Ti5O2 [C2/c], (112) surface by DFT (r2SCAN) -> γ_surf 1.99 J/m^2
Ti6O [P-31c] by DFT (r2SCAN) -> magnetic moment 0.00 μB/atom
Zn2SiSe4 [I-42m] by r2SCAN+rVV10 -> lattice thermal conductivity along the a axis at 300 K from the Boltzmann transport equation with r2SCAN 6.54 W/m·K, lattice thermal conductivity along the b axis at 300 K (BTE, r2SCAN) 6.54 W/m·K, κL along c at 300 K (r2SCAN-BTE) 10.01 W/m·K, mean free path above which phonons carry half of the heat at 300 K (Boltzmann transport, r²SCAN) 90.1 nm, average LTC at 300 K excluding isotope scattering, from r2SCAN Boltzmann transport calculations 7.93 W/m·K, four-phonon scattering fraction for heat-carrying modes at 300 K from the Boltzmann transport equation with r2SCAN 9.0 %
Zn4CdSe5 [I-4m2] by phonons at Γ and the response to a field (r2SCAN+rVV10) -> static dielectric constant εs (AMSET input) 9.5, effective polar-optical-phonon (POP) energy 29 meV